Mo4Mg3CaO16 (C2); TM (remark: doubtful: it includes the strain energy of another functional's geometry); formation energy referenced to the P2/c phases of MgMoO4 and CaMoO4: 29.03 meV per atom